First-principles data

| Compound | Space group | System | Functional | Remark | Density of electronic states g(E) within roughly 0.2 eV on either side of the Fermi level [states/eV per atom] |
|---|---|---|---|---|---|
| ordered In0.5Ga0.5Sb | Cm | (010) slab, 11.4 Å thick layer | r2SCAN meta-GGA | doubtful | 0.373 |
| ScNbInC | P6_3mc | - | r2SCAN meta-GGA | - | 0.302 |
| ordered W0.5Mo0.5GeSi | C2/m | (110) slab, 9.1 Å thick layer | DFT (PBE) | - | 0.509 |
| LiCoAs | P4/nmm | (001) surface, 12.3 Å film | WC | - | 0.792 |
| Pt2CuAl6 | P-3m1 | (10-10) slab, 3.6 Å thick layer | DFT (PBE) | - | 0.631 |
| Ti6C5N | C2/m | (010) surface, 9.0 Å film | r2SCAN meta-GGA | - | 0.391 |
| YCu2 | Imma | - | r2SCAN meta-GGA | - | 0.620 |
| GaPb2Sn2 | P2/c | - | DFT (PBE) | - | 0.459 |
| ordered W0.6Mo0.4 | C2/m | - | PBE+rVV10L | - | 0.491 |
| alpha-Mg | - | - | rSCAN | doubtful: the k-mesh, or the interpolation on it, may be too coarse | 0.387 |
| Pt2Al3 | - | (10-10) film, about 11 Å thick, with Si for the outermost Al | DFT (PBE) | - | 0.328 |
| Li2GaPTe | P4/mmm | (110) surface, 7.6 Å film | DFT-LDA | doubtful | 0.396 |